First-principles data

We ran PET-OMat-S (machine-learned potential) on Y4Au6SiGe [Fmm2, orthorhombic] (remark: doubtful: the cell and its end members may not have kept one structure) and found that its mixing enthalpy with respect to Pmm2 Y2Au3Ge and Pmm2 Y2Au3Si is -0.932 meV per atom.